DFT results

formula, space group, case, method, remark, result
hexagonal NiCaO3, "P63mc, hexagonal", -, PBEsol+DMFT, -, largest paramagnetic-state d-shell local moment at long times 0.000 μB; maximum short-time (τ = 0) d-shell moment 1.174 μB
orthorhombic RuTiBa4O8, "Cmmm, orthorhombic", "ε_[010] = -1.5%, uniaxial", PBEsol+DMFT, -, largest paramagnetic-state d-shell local moment at long times 1.628 μB; maximum short-time (τ = 0) d-shell moment 2.007 μB
tetragonal V3Se, "I-42m, tetragonal", -, PBEsol+DMFT, -, largest paramagnetic-state d-shell local moment at long times 0.340 μB; maximum short-time (τ = 0) d-shell moment 1.956 μB; quasiparticle mass enhancement 1.407
cubic Ni7Ta, "Fm-3m, cubic", -, PBEsol+DMFT, -, largest paramagnetic-state d-shell local moment at long times 0.362 μB; maximum short-time (τ = 0) d-shell moment 1.056 μB; quasiparticle mass enhancement 1.772
trigonal Y2Ti6N, "P-3m1, trigonal", -, PBEsol+DMFT, -, largest paramagnetic-state d-shell local moment at long times 0.210 μB; maximum short-time (τ = 0) d-shell moment 1.639 μB; quasiparticle mass enhancement 1.230
Ba6Ni5O15, R32, -, PBEsol+DMFT, -, largest paramagnetic-state d-shell local moment at long times 1.925 μB; maximum short-time (τ = 0) d-shell moment 1.951 μB
MnFe11Ir4, Pm-3m, -1.6% biaxial strain in the (001) plane, PBEsol+DMFT, -, largest paramagnetic-state d-shell local moment at long times 3.237 μB; maximum short-time (τ = 0) d-shell moment 3.497 μB
orthorhombic Ga2Cu4AgLiS8, "Amm2, orthorhombic", at p = 10 GPa, PBEsol+DMFT, -, largest paramagnetic-state d-shell local moment at long times 0.029 μB; maximum short-time (τ = 0) d-shell moment 0.485 μB; quasiparticle mass enhancement 1.020
MnAu6Zn, C2/m, -, PBEsol+DMFT, -, largest paramagnetic-state d-shell local moment at long times 3.861 μB; maximum short-time (τ = 0) d-shell moment 3.944 μB
monoclinic CrNb5N6, "C2/m, monoclinic", -, PBEsol+DMFT, not the ground state, largest paramagnetic-state d-shell local moment at long times 2.544 μB; maximum short-time (τ = 0) d-shell moment 2.832 μB
orthorhombic FeMnGe, "Pmmn, orthorhombic", at p = 4 GPa, PBEsol+DMFT, -, largest paramagnetic-state d-shell local moment at long times 2.891 μB; maximum short-time (τ = 0) d-shell moment 3.203 μB
cubic Ru3Ta, "Pm-3m, cubic", -, PBEsol+DMFT, -, largest paramagnetic-state d-shell local moment at long times 0.130 μB; maximum short-time (τ = 0) d-shell moment 1.549 μB; quasiparticle mass enhancement 1.196
hexagonal Al3NiGd3Ge2, "P-62m, hexagonal", -, PBEsol+DMFT, -, largest paramagnetic-state d-shell local moment at long times 0.092 μB; maximum short-time (τ = 0) d-shell moment 1.016 μB; quasiparticle mass enhancement 1.070
tetragonal Fe5ZrSc4, "P4/mmm, tetragonal", at p = 4 GPa, PBEsol+DMFT, -, largest paramagnetic-state d-shell local moment at long times 1.199 μB; maximum short-time (τ = 0) d-shell moment 2.028 μB; quasiparticle mass enhancement 1.947
tetragonal CuAg2BaF8, "I-4, tetragonal", at p = 5 GPa, PBEsol+DMFT, -, largest paramagnetic-state d-shell local moment at long times 0.979 μB; maximum short-time (τ = 0) d-shell moment 0.992 μB
Y6CoBiSb, P-6, +3% biaxial strain in the (10-10) plane, PBEsol+DMFT, -, largest paramagnetic-state d-shell local moment at long times 0.231 μB; maximum short-time (τ = 0) d-shell moment 1.502 μB; quasiparticle mass enhancement 1.061
CrIr5As, P4/mmm, on the lattice of CrPt5As, PBEsol+DMFT, -, largest paramagnetic-state d-shell local moment at long times 0.649 μB; maximum short-time (τ = 0) d-shell moment 2.135 μB; quasiparticle mass enhancement 1.292
TiMoCu4Ag2, P-4m2, -, PBEsol+DMFT, -, largest paramagnetic-state d-shell local moment at long times 2.532 μB; maximum short-time (τ = 0) d-shell moment 2.981 μB
lithium niobate-type magnesium metatitanate, -, (0001) plane strained biaxially by -2%, PBEsol+DMFT, -, largest paramagnetic-state d-shell local moment at long times 0.000 μB; maximum short-time (τ = 0) d-shell moment 1.176 μB
double perovskite RuLa2LiO6, -, "ε_[100] = +2%, uniaxial", PBEsol+DMFT, -, largest paramagnetic-state d-shell local moment at long times 2.331 μB; maximum short-time (τ = 0) d-shell moment 2.652 μB
rhombohedral CoFe6, "R-3m, rhombohedral", at p = 3 GPa, PBEsol+DMFT, -, largest paramagnetic-state d-shell local moment at long times 1.837 μB; maximum short-time (τ = 0) d-shell moment 2.365 μB
tetragonal AgCuBa4Sb2O8, "I4/mmm, tetragonal", -, PBEsol+DMFT, -, largest paramagnetic-state d-shell local moment at long times 0.010 μB; maximum short-time (τ = 0) d-shell moment 0.357 μB; quasiparticle mass enhancement 1.000
tetragonal CoIr3, "I4/mmm, tetragonal", "ε_[001] = -2%, uniaxial", PBEsol+DMFT, -, largest paramagnetic-state d-shell local moment at long times 0.491 μB; maximum short-time (τ = 0) d-shell moment 1.562 μB; quasiparticle mass enhancement 1.342
monoclinic Pd2Co3Ni2, "C2/m, monoclinic", -, PBEsol+DMFT, -, largest paramagnetic-state d-shell local moment at long times 1.594 μB; maximum short-time (τ = 0) d-shell moment 1.873 μB; quasiparticle mass enhancement 3.960
Zr2TiCN2, P3m1, +3.6% shear strain between [0001] and [1-100], PBEsol+DMFT, -, largest paramagnetic-state d-shell local moment at long times 0.062 μB; maximum short-time (τ = 0) d-shell moment 1.444 μB; quasiparticle mass enhancement 1.050
ZrV2S, Cmcm, -, PBEsol+DMFT, -, largest paramagnetic-state d-shell local moment at long times 0.170 μB; maximum short-time (τ = 0) d-shell moment 1.858 μB; quasiparticle mass enhancement 1.224
tetragonal MnLi2SiSe4, "I-4, tetragonal", -, PBEsol+DMFT, -, largest paramagnetic-state d-shell local moment at long times 4.800 μB; maximum short-time (τ = 0) d-shell moment 4.821 μB
rhombohedral IrAgCuBr6, "R3, rhombohedral", (0001) plane strained biaxially by +1.2%, PBEsol+DMFT, -, largest paramagnetic-state d-shell local moment at long times 0.001 μB; maximum short-time (τ = 0) d-shell moment 0.090 μB; quasiparticle mass enhancement 1.000
AlTi2C MAX phase, -, "ε_[0001] = -2%, uniaxial", PBEsol+DMFT, -, largest paramagnetic-state d-shell local moment at long times 0.076 μB; maximum short-time (τ = 0) d-shell moment 1.554 μB; quasiparticle mass enhancement 1.101
Pd3NiSn2Sb6, R-3, -, PBEsol+DMFT, -, largest paramagnetic-state d-shell local moment at long times 0.018 μB; maximum short-time (τ = 0) d-shell moment 0.994 μB; quasiparticle mass enhancement 1.018
Rh3Ni5, Cmmm, -, PBEsol+DMFT, -, largest paramagnetic-state d-shell local moment at long times 0.288 μB; maximum short-time (τ = 0) d-shell moment 1.280 μB; quasiparticle mass enhancement 1.711
Cr2TaNbC4, R-3m, R-3m order with 40% unlike pairs, PBEsol+DMFT, -, largest paramagnetic-state d-shell local moment at long times 1.382 μB; maximum short-time (τ = 0) d-shell moment 2.289 μB; quasiparticle mass enhancement 3.074